Ga2O3Ti5 [No. 156] by r2SCAN => calculated density 5.40 g/cm^3, cohesive energy Ec 5.41 eV atom⁻¹, Fermi-level density of states 0.289 per eV per atom
GeNa3Te3 [No. 14] by r²SCAN+rVV10 => calculated density 4.00 g/cm^3, energy above the lowest-energy combination of other phases 11 meV per atom, cohesive energy Ec 2.92 eV atom⁻¹; vs measured: GeNa3Te3 (monoclinic): density = 3.91 g/cm³ (X-ray density)
Ca9Li2O4Sn3 [No. 65] by r²SCAN+rVV10 => calculated density 3.53 g/cm^3, energy above the lowest-energy combination of other phases 69 meV per atom, cohesive energy Ec 4.32 eV atom⁻¹, Fermi-level density of states 0.04 per eV per atom
B30Cd3CsHf11Mg6Zn [No. 157] by r2SCAN => calculated density 7.19 g/cm^3, energy above the lowest-energy combination of other phases 58 meV per atom, cohesive energy Ec 5.90 eV atom⁻¹, Fermi-level density of states 0.14 per eV per atom
AgPH2S [P21/c] by r2SCAN => calculated density 3.67 g/cm^3, energy above the lowest-energy combination of other phases 6 meV per atom, cohesive energy Ec 2.89 eV atom⁻¹
Na2Y2Cd3 [I4/mmm] by r²SCAN+rVV10 => calculated density 4.95 g/cm^3, energy above the lowest-energy combination of other phases 73 meV per atom, cohesive energy Ec 2.34 eV atom⁻¹, Fermi-level density of states 0.68 per eV per atom
Al9CsRh2 [No. 191] by r2SCAN => calculated density 4.12 g/cm^3, energy above the lowest-energy combination of other phases 23 meV per atom, cohesive energy Ec 4.11 eV atom⁻¹, Fermi-level density of states 0.25 per eV per atom
Ba2O [Ibam] by r²SCAN+rVV10 => calculated density 3.32 g/cm^3, energy above the lowest-energy combination of other phases 10 meV per atom, cohesive energy Ec 4.31 eV atom⁻¹, Fermi-level density of states 0.57 per eV per atom
Mo3OS5 [No. 8] by r2SCAN => calculated density 4.69 g/cm^3, energy above the lowest-energy combination of other phases 47 meV per atom, cohesive energy Ec 4.95 eV atom⁻¹
MoPt15S16 [No. 12] by r2SCAN => calculated density 10.57 g/cm^3, energy above the lowest-energy combination of other phases 119 meV per atom, cohesive energy Ec 4.77 eV atom⁻¹
Nb2PdSe6 [No. 36] by rev-vdW-DF2 => calculated density 6.28 g/cm^3, energy above the lowest-energy combination of other phases 9 meV per atom, Fermi-level density of states 0.22 per eV per atom
KBiS2 [Fd-3m] by r²SCAN+rVV10 => calculated density 4.89 g/cm^3, energy above the lowest-energy combination of other phases 19 meV per atom, cohesive energy Ec 3.34 eV atom⁻¹
Ge5TeY6 [No. 63] by r2SCAN => calculated density 5.94 g/cm^3, energy above the lowest-energy combination of other phases 51 meV per atom, cohesive energy Ec 4.94 eV atom⁻¹, Fermi-level density of states 0.48 per eV per atom
NaS4ScSe2Ti2 [No. 12] by r²SCAN+rVV10 => calculated density 3.31 g/cm^3, energy above the lowest-energy combination of other phases 40 meV per atom, cohesive energy Ec 4.91 eV atom⁻¹
Hf2TiTe2 [I4/mmm] by r²SCAN+D4 => calculated density 8.94 g/cm^3, energy above the lowest-energy combination of other phases 10 meV per atom, Fermi-level density of states 0.38 per eV per atom
CaSnF6 [P21/c] by rev-vdW-DF2 => calculated density 3.34 g/cm^3, energy above the lowest-energy combination of other phases -86 meV per atom
aluminum oxyfluoride [No. 62] by r2SCAN => calculated density 3.33 g/cm^3, energy above the lowest-energy combination of other phases 35 meV per atom, cohesive energy Ec 5.96 eV atom⁻¹
B2MoO6 [No. 17] by r2SCAN => calculated density 3.13 g/cm^3, energy above the lowest-energy combination of other phases 40 meV per atom, cohesive energy Ec 6.19 eV atom⁻¹
Mg3Si2B14 [Pm] by r²SCAN+rVV10 => calculated density 2.37 g/cm^3, energy above the lowest-energy combination of other phases 138 meV per atom, cohesive energy Ec 5.45 eV atom⁻¹
Cs3Al11O18 [P21/m] by r²SCAN+rVV10 => calculated density 4.13 g/cm^3, energy above the lowest-energy combination of other phases 44 meV per atom, cohesive energy Ec 6.09 eV atom⁻¹
ClF2Gd2O3Y [No. 164] by r²SCAN+rVV10 => calculated density 6.25 g/cm^3, energy above the lowest-energy combination of other phases 16 meV per atom, cohesive energy Ec 6.68 eV atom⁻¹
Y3In2 [P4/mbm] by r2SCAN => calculated density 5.68 g/cm^3, energy above the lowest-energy combination of other phases 51 meV per atom, cohesive energy Ec 3.97 eV atom⁻¹, Fermi-level density of states 0.69 per eV per atom
Ca6HgI12 [No. 148] by r2SCAN => calculated density 3.93 g/cm^3, energy above the lowest-energy combination of other phases 41 meV per atom, cohesive energy Ec 3.20 eV atom⁻¹
Th2V2O9 [Cmce] by r²SCAN+U => calculated density 4.99 g/cm^3, energy above the lowest-energy combination of other phases 12 meV per atom
C3Hf8N4 [No. 12] by r2SCAN => calculated density 13.22 g/cm^3, energy above the lowest-energy combination of other phases 24 meV per atom, cohesive energy Ec 7.75 eV atom⁻¹, Fermi-level density of states 0.18 per eV per atom
Ga5N4Ti8 [No. 187] by PBEsol => calculated density 5.91 g/cm^3, energy above the lowest-energy combination of other phases 14 meV per atom, Fermi-level density of states 0.42 per eV per atom
Ge3KSn2 [No. 12] by r2SCAN => calculated density 5.08 g/cm^3, energy above the lowest-energy combination of other phases 81 meV per atom, cohesive energy Ec 3.22 eV atom⁻¹, Fermi-level density of states 0.21 per eV per atom
Ca6CoGaLu4Ni15Si3 [No. 2] by r2SCAN => calculated density 7.43 g/cm^3, energy above the lowest-energy combination of other phases 81 meV per atom, cohesive energy Ec 4.42 eV atom⁻¹, Fermi-level density of states 0.56 per eV per atom
CdO2Pb [No. 15] by r2SCAN => calculated density 8.57 g/cm^3, energy above the lowest-energy combination of other phases 113 meV per atom, cohesive energy Ec 3.53 eV atom⁻¹
Al24Pt9Y4 [No. 38] by r2SCAN => calculated density 7.32 g/cm^3, energy above the lowest-energy combination of other phases 7 meV per atom, cohesive energy Ec 5.15 eV atom⁻¹, Fermi-level density of states 0.16 per eV per atom
Ti3O [P312] by r2SCAN => calculated density 4.90 g/cm^3, energy above the lowest-energy combination of other phases 10 meV per atom, cohesive energy Ec 5.74 eV atom⁻¹, Fermi-level density of states 0.52 per eV per atom
thallium molybdate [No. 5] by r²SCAN+rVV10 => calculated density 7.25 g/cm^3, energy above the lowest-energy combination of other phases -75 meV per atom, cohesive energy Ec 4.84 eV atom⁻¹